First-principles data

- otherwise clean Si(001)-2×1, reaction CH3* → CH2* + H* (decomposition of an adsorbed fragment; the group's H moves to a surface Si atom that is two bonds from its site, and its C atom bonds to a surface Si atom that is bonded to its site) at the two atoms of one dimer (Si-CH3 and Si-H), 2.36 nm² cell: transition-state theory on r2SCAN+rVV10 (remark: this method missed its lab check on barriers; a bare dimer is flat rather than buckled in some state; a state with two lone dangling bonds may have a lower, spin-polarized form) log10[k(400 °C)/s⁻¹] -0.9, log10[k(600 °C)/s⁻¹] 2.3, log10[k(800 °C)/s⁻¹] 4.3, log10[k(1000 °C)/s⁻¹] 5.7